{"compound": "Ta2RhCoAl4", "space_group": "R-3m, No. 166", "system": "under 12 GPa pressure", "method": "LAK", "total magnetic moment per atom [μ_B/atom]": 0.6}
{"compound": "FeZnAsCl", "space_group": "Cm, No. 8", "method": "PBE+D3(BJ)", "total magnetic moment per atom [μ_B/atom]": 0.0}
{"compound": "Ir2NiCu", "space_group": "P-6m2, No. 187", "method": "LDA (VWN)", "total magnetic moment per atom [μ_B/atom]": 0.0}
{"compound": "MnCo3PbGa3", "space_group": "R3, No. 146", "system": "(0001)-plane biaxial strain: +2%, cell clamped out of plane", "method": "DFT (PBEsol)", "total magnetic moment per atom [μ_B/atom]": 0.6}